* Mg<sub>3</sub>AgSb<sub>3</sub> (No. 156): r²SCAN+rVV10 ΔE<sub>f</sub> -0.24 eV atom⁻¹
* MgPo (F-43m): the relaxation of a second structure type (r²SCAN+rVV10) ΔE<sub>g</sub> (DFT, original phase → rock salt) -1.28 eV, volume difference of the rock-salt polymorph relative to the original structure -21.8 %